DFT results

According to harmonic transition-state theory on r2SCAN+rVV10//rev-vdW-DF2, RhH(CO)4* → Rh(CO)4* + H* on Rh(111) already carrying 6.0 × 10¹⁴ CO/cm² (A = 1.01 nm²) (remark: the same calculation in rev-vdW-DF2 missed its lab check on clean surfaces' barriers; a ligand is bound by another atom than usual; an adsorbed state may be short-lived; it may split as it lands; the layer rearranges into a higher form than its reference, and a lower one may exist; the slab's lower magnetic state isn't used) has a log10 of the forward rate constant in s⁻¹ (200 °C) of 11.3, a log10 of the forward rate constant in s⁻¹ (300 °C) of 11.6 and a log10 of the forward rate constant in s⁻¹ (400 °C) of 11.9.